Computed values

thortveitite-type Cd2V2O7
functional: r2SCAN meta-GGA
direction-averaged hole mass mh (harmonic mean): 2.073 m₀

InGa4N5 (R3m), +1.5% (0001) biaxial strain
functional: GGA-PBEsol
direction-averaged hole mass mh (harmonic mean): 0.345 m₀
energy relative to the unstrained structure: 6.116 meV atom⁻¹
mean in-plane stress (negative in compression): 5.075 GPa

Cs2Pd2PtS4 (Fmmm)
functional: r2SCAN meta-GGA
remark: doubtful
direction-averaged hole mass mh (harmonic mean): 3.712 m₀

InGaAl2O6 (R3), +1.2% (0001) biaxial strain
functional: WC
direction-averaged hole mass mh (harmonic mean): 2.333 m₀

Ba2ScTaO6 (Pmm2)
functional: rSCAN
direction-averaged hole mass mh (harmonic mean): 1.637 m₀

W2MoS4Se2 (P3m1), -1% uniaxial strain along [0001]
functional: GFN1-xTB (tight binding)
direction-averaged hole mass mh (harmonic mean): 0.659 m₀
energy relative to the unstrained structure: 0.421 meV atom⁻¹
longitudinal stress in uniaxial tension (+) or compression (−): -0.790 GPa

Li4AlTaO6 (Amm2), +3% (100) biaxial strain
functional: GGA-PBEsol
direction-averaged hole mass mh (harmonic mean): 2.117 m₀
energy relative to the unstrained structure: 6.270 meV atom⁻¹
mean in-plane stress (negative in compression): 3.364 GPa

Sn2GeSiO8 (Cmm2)
functional: GGA-PBE
direction-averaged hole mass mh (harmonic mean): 1.635 m₀

Sc2Al3BN6 (P3m1)
functional: WC
direction-averaged hole mass mh (harmonic mean): 1.351 m₀

W3MoSe8 (Imm2)
functional: GFN1-xTB (tight binding)
direction-averaged hole mass mh (harmonic mean): 0.765 m₀

Li5TaO5 (C2/m)
functional: rSCAN
remark: doubtful
direction-averaged hole mass mh (harmonic mean): 1.832 m₀

Ca2TiSnO6 (I4/m)
functional: GGA-PBE
remark: doubtful
direction-averaged hole mass mh (harmonic mean): 2.280 m₀

WMoSe2Te2 (P-6m2), ε_[1-100] = +1.5%, uniaxial
functional: rVV10
remark: doubtful
direction-averaged hole mass mh (harmonic mean): 0.862 m₀

LiCaBr3 (Pm-3m)
functional: GGA-PBEsol
direction-averaged hole mass mh (harmonic mean): 1.338 m₀

NaCaBr3 (Pm-3m)
functional: TPSS
direction-averaged hole mass mh (harmonic mean): 1.433 m₀

Sn3SiO8 (R-3)
functional: vdW-DF-cx
direction-averaged hole mass mh (harmonic mean): 2.146 m₀